tetragonal CdSiN2 in I-42d (under 20 GPa pressure) was studied in HISS+SOC, where its calculated energy gap equals 4.36 eV.